Calculated properties

Within DFT-r2SCAN, CsPtUO6 (space group Imma, no. 74) is found to have a shortest Pt–O distance of 1.93 Å, a shortest U–O distance of 2.04 Å and a shortest Cs–O distance of 3.25 Å.
Within r2SCAN+U, NaMo2(PO4)3 (space group C2, no. 5) is found to have a shortest P–O distance of 1.51 Å, a shortest Mo–O distance of 1.97 Å and a shortest Na–O distance of 2.40 Å.
SrCuAl3 (space group I4mm) was studied in DFT-r2SCAN, where its shortest Cu–Al distance equals 2.52 Å and its shortest Sr–Al distance equals 3.25 Å.
SrNiOsO6 (space group P312, no. 149) was studied in r2SCAN+U, where its shortest Os–O distance equals 1.85 Å, its shortest Ni–O distance equals 2.02 Å and its shortest Sr–O distance equals 2.53 Å.
YScB12 (space group P4/mmm, no. 123) was studied in DFT-r2SCAN, where its dNN(B–B) equals 1.61 Å, its shortest Sc–B distance equals 2.99 Å and its shortest Y–B distance equals 3.00 Å.
Within r2SCAN+rVV10, C4H5ClN2O4 (space group P21/c) is found to have a shortest H–N distance of 1.03 Å, a shortest C–H distance of 1.08 Å, a dNN(N–N) of 1.32 Å and a shortest O–Cl distance of 1.45 Å.
Cs2KUF8 (space group I-4m2) was studied in r2SCAN+U, where its shortest U–F distance equals 2.20 Å, its shortest K–F distance equals 2.85 Å and its shortest Cs–F distance equals 2.92 Å.
La5Ru3In2 (space group I213) was studied in DFT-r2SCAN, where its shortest Ru–In distance equals 2.79 Å and its shortest La–Ru distance equals 2.86 Å.
TlMo6Se8 (space group R-3, no. 148) was studied in DFT-r2SCAN, where its shortest Mo–Se distance equals 2.51 Å and its shortest Tl–Se distance equals 3.04 Å.
Within DFT-r2SCAN, MnPd5Ge (space group P4/mmm, no. 123) is found to have a shortest Pd–Ge distance of 2.49 Å, a shortest Mn–Pd distance of 2.78 Å and a dNN(Pd–Pd) of 2.78 Å.
Within r2SCAN+rVV10, LiTl2CuS2 (space group Ibam, no. 72) is found to have a shortest Cu–S distance of 2.39 Å, a shortest Li–S distance of 2.41 Å and a shortest Tl–S distance of 3.08 Å.
Pd3In2Bi2 (space group R-3m, no. 166) was studied in r2SCAN+rVV10, where its shortest Pd–In distance equals 2.74 Å and its shortest Pd–Bi distance equals 2.89 Å.
Within DFT-r2SCAN, Ag6ZnAl (space group P-6m2, no. 187) is found to have a dNN(Ag–Ag) of 2.82 Å, a shortest Ag–Al distance of 2.85 Å and a shortest Ag–Zn distance of 2.85 Å.
Within DFT-r2SCAN, Pt5Cu7 (space group C222, no. 21) is found to have a dNN(Cu–Cu) of 2.60 Å and a shortest Pt–Cu distance of 2.64 Å.
Within r2SCAN+rVV10, NbSI (space group F-43m, no. 216) is found to have a shortest Nb–S distance of 2.42 Å and a shortest Nb–I distance of 3.00 Å.
Within DFT-r2SCAN, double perovskite Ca2ScTaO6 is found to have a shortest Ta–O distance of 1.99 Å, a shortest Sc–O distance of 2.10 Å and a shortest Ca–O distance of 2.33 Å.